Calculations on a substitutional Nb impurity at the Ga site (NbGa) in β-gallia (in its lowest form at each charge) with HSE06 (remark: the supercell may bias an open shell's anisotropy; not checked against measurements) yield a lowest diagonal component of the elastic dipole tensor in its principal axes, for charge state +1 and a Fermi level at the valence band edge (positive if it swells the crystal) of 5.3 eV, a middle principal elastic dipole moment at charge +1, Fermi level at VBM (sign convention: positive expands the crystal) of 6.6 eV and a largest principal value of the elastic dipole tensor in charge state +1 with the Fermi level at the VBM (positive for lattice expansion) of 9.8 eV. With r2SCAN, we obtain for interstitial Ru (Ru_i) in orthorhombic hafnium dioxide in Pca21, orthorhombic (in the lowest form on its migration path) (remark: a rival form or path lies close; the supercell may bias an open shell's anisotropy; not checked against measurements) a lowest diagonal component of the elastic dipole tensor in its principal axes, for charge state +1 and a Fermi level at the valence band edge (positive if it swells the crystal) of 19.3 eV, a middle principal elastic dipole moment at charge +1, Fermi level at VBM (sign convention: positive expands the crystal) of 21.9 eV and a largest principal value of the elastic dipole tensor in charge state +1 with the Fermi level at the VBM (positive for lattice expansion) of 29.9 eV. With r2SCAN, we obtain for interstitial Au in diamond cubic Si in Fd-3m (in the lowest form on its migration path) (remark: this method missed its lab check) a lowest diagonal component of the elastic dipole tensor in its principal axes, for charge state +1 and a Fermi level at the valence band edge (positive if it swells the crystal) of 9.3 eV, a middle principal elastic dipole moment at charge +1, Fermi level at VBM (sign convention: positive expands the crystal) of 12.3 eV and a largest principal value of the elastic dipole tensor in charge state +1 with the Fermi level at the VBM (positive for lattice expansion) of 12.3 eV. Calculations on B on Si's site next to O on C's site in 3C-SiC in F-43m (in its lowest form at each charge) with r2SCAN (remark: not checked against measurements) yield a lowest diagonal component of the elastic dipole tensor in its principal axes, for charge state +1 and a Fermi level at the valence band edge (positive if it swells the crystal) of -15.6 eV, a middle principal elastic dipole moment at charge +1, Fermi level at VBM (sign convention: positive expands the crystal) of -15.6 eV and a largest principal value of the elastic dipole tensor in charge state +1 with the Fermi level at the VBM (positive for lattice expansion) of 3.6 eV.